DFT results

## TaNi (space group R-3m)
r2SCAN results
energy of formation: -0.26 eV per atom

## L10 AgAu (space group P4/mmm)
r2SCAN results
energy of formation: -0.08 eV per atom
observed: Ag0.5Au0.5 (alloy, Fm-3m): formation enthalpy -0.95 kcal/mol (solid solution)

## MnNa3O4 (space group Pmn21, No. 31)
r2SCAN+U results
energy of formation: -1.77 eV per atom

## chalcopyrite CuGaS2 (space group I-42d), no spin
r2SCAN results
energy of formation: -0.71 eV per atom

## Zn4HgTe5 (space group R3m, No. 160)
HSE06+D3 results
energy of formation: -0.45 eV per atom

## HoNiAl (space group P-62m)
r2SCAN results
energy of formation: -0.63 eV per atom

## Pr3CBr5 (space group P-1, No. 2)
r2SCAN+rVV10 results
energy of formation: -1.81 eV per atom

## GaZn2AgO4 (space group Pmn21, No. 31)
r2SCAN results
energy of formation: -1.47 eV per atom